Simulation summary

We ran SevenNet-0 (machine-learned potential) on Ga1 O7 P1 Sc2 (Cm) and found that its heat of formation is -2.81 eV/atom.
We ran WC on ordered Ga0.5Al1.5BAs2P (Cm) (remark: doubtful: it includes the strain energy of another functional's geometry) and found that its heat of formation is -0.19 eV/atom.
When a sheet of Bi4InSbTe9 (Cm) (1 layer) is calculated with MACE-MPA-0+D3(BJ) (machine-learned potential), the heat of formation is -0.14 eV/atom.
When a nanosheet of ordered Hf0.5Zr0.5STe0.75Se0.25 is calculated with DFT-PBEsol, the heat of formation is -1.26 eV/atom.
We ran revPBE on HfZrCl8 (P2) (remark: doubtful: it includes the strain energy of another functional's geometry) and found that its heat of formation is -1.76 eV/atom.
We ran SevenNet-l3i5 (machine-learned potential) on C1 N2 Nb3 (P-6m2) and found that its heat of formation is -0.74 eV/atom.
When ordered Ga0.5Al0.5 (Aem2) is calculated with r²SCAN+D3(BJ) (remark: doubtful: it includes the strain energy of another functional's geometry), the heat of formation is 0.10 eV/atom.
When In2SeS (P63mc) is calculated with SevenNet-l3i5 (machine-learned potential) (remark: doubtful: it includes the strain energy of another functional's geometry), the heat of formation is -0.52 eV/atom.
When C2 Mn1 Nb1 (P6_3/mmc) is calculated with MACE-MPA-0 (machine-learned potential), the heat of formation is -0.02 eV/atom.
When SnSi4GeC4 (Cm) is calculated with DFT (LDA) (remark: doubtful: it includes the strain energy of another functional's geometry), the heat of formation is 0.20 eV/atom.
When Al1 Ga1 O3 (R-3c) is calculated with DFT-PBE, the heat of formation is -2.33 eV/atom.
We ran DFT (LDA) on Ge4 Mo1 Nb1 (Pmc2_1) (remark: doubtful: it includes the strain energy of another functional's geometry) and found that its heat of formation is -0.29 eV/atom.
When a nanosheet of Ge1 Sb2 Se1 Te3 (R3m) (1-layer-thick film) is calculated with DFT (LDA) (remark: doubtful: it includes the strain energy of another functional's geometry), the heat of formation is -0.06 eV/atom.
When In3 O6 Sc1 (R3) is calculated with DFT-r2SCAN (remark: doubtful: it includes the strain energy of another functional's geometry), the heat of formation is -2.35 eV/atom.
We ran DFT-PBEsol on As1 Li1 Se2 (C2/m) and found that its heat of formation is -0.55 eV/atom.
We ran DFT-PBEsol on Cu1 Ni2 Zn1 (Fm-3m) (remark: doubtful: it includes the strain energy of another functional's geometry) and found that its heat of formation is -0.10 eV/atom.
We ran PBE+D3(BJ) on rhombohedral perovskite BiAlO3 (remark: doubtful: it includes the strain energy of another functional's geometry) and found that its heat of formation is -2.20 eV/atom.
When a sheet of Pb2Sn2Se5S is calculated with DFT (LDA), the heat of formation is -0.31 eV/atom.
We ran DFT-PBEsol on ordered Mg0.25Zn0.75S0.25Se0.25Te0.5 (Pm) and found that its heat of formation is -0.64 eV/atom.
When Ge2 La1 O8 Ta1 (I-4m2) is calculated with DFT-PBEsol, the heat of formation is -2.32 eV/atom.
We ran vdW-DF on Ba2 Nb2 O15 Sr3 Ta2 (P3m1) (remark: doubtful: it includes the strain energy of another functional's geometry) and found that its heat of formation is -3.24 eV/atom.
When Re1 W3 (Immm) is calculated with DFT-PBEsol, the heat of formation is 0.05 eV/atom.
We ran DFT-PBE on Hf1 Si8 Ta1 Zr6 (Pm) and found that its heat of formation is -0.87 eV/atom.
When double perovskite Ca3WO6 is calculated with DFT-PBEsol, the heat of formation is -2.91 eV/atom. When Ca3WO6 (P21/c) is measured, the formation enthalpy is -2933 kJ/mol (298 K).
We ran r²SCAN+D3(BJ) on a nanosheet of ordered InTe0.5Se0.5 (R3m) (1-layer-thick film) and found that its heat of formation is -0.48 eV/atom.
We ran PET-OMAD-S (machine-learned potential) on La1 Li1 P2 Sn1 (Pmmm) and found that its heat of formation is -0.74 eV/atom.
When Al4PSb3 (Amm2) is calculated with DFT (LDA), the heat of formation is -0.22 eV/atom.
We ran DFT-PBEsol on As1 Cd1 Ge1 P1 (R3m) and found that its heat of formation is 0.01 eV/atom.
When ordered Si0.375Ge0.625 (P-43m) is calculated with WC (remark: doubtful: it includes the strain energy of another functional's geometry), the heat of formation is 0.01 eV/atom.
When IrO2 (P42/mnm) is calculated with DFT-PBEsol (remark: doubtful: it includes the strain energy of another functional's geometry), the heat of formation is -0.90 eV/atom. Measurements on it find a formation enthalpy of -240.16 kJ/mol (298 K).
When ordered Al0.75In0.25GaO3 (P-3m1) is calculated with DFT-PBE, the heat of formation is -2.10 eV/atom.
When Fe1 Ni2 (P2/m) is calculated with PET-OMat-S (machine-learned potential), the heat of formation is -0.05 eV/atom.